Simulation summary

According to r2SCAN molecular dynamics, the recoil ejection of MoF from the surface of initially clean Mo(100) with 1.3 F atoms added per nm² (outward-normal kick to the whole MoF group incl. shared ligands, 9 Mo-Mo and 1 F-Mo bonds to the surface, Mo 1.69 Å below the highest atom, 0.79 nm² cell, 0 K, single trajectory at 7.926 eV recoil) has a magnetic moment summed over the atomic spheres of the MoF at 15.34 fs of 0.00 μB, a magnetic moment summed over the atomic spheres of the MoF at 31.83 fs of 2.46 μB, a magnetic moment summed over the atomic spheres of the MoF at 50.34 fs of 3.07 μB, a magnetic moment summed over the atomic spheres of the MoF at 73.02 fs of 3.60 μB, a magnetic moment summed over the atomic spheres of the MoF at 99.17 fs of 3.66 μB and a magnetic moment summed over the atomic spheres of the MoF at 127.81 fs of 3.89 μB.